Computed values

DD-r2SCAN predicts that the complex formed by silicon-site arsenic and carbon-site phosphorus (As_Si–P_C) in 4H-silicon carbide (hk configuration, C(h) and Si(k) sites, total magnetic moment 1 μ_B for q = +1 and 0 μ_B for q = 0) (remark: one charge is never the lowest (negative U); the same atoms are lower as another defect; such barriers missed their lab check, and real ones can be far lower) has a Marcus electron-capture barrier, q = +1 of 0.02 eV, a classical thermal barrier for hole capture from the 1D configuration-coordinate model, starting charge state 0 of 2.42 eV and a Marcus activation energy for hole capture by the defect in charge state 0 of 1.48 eV.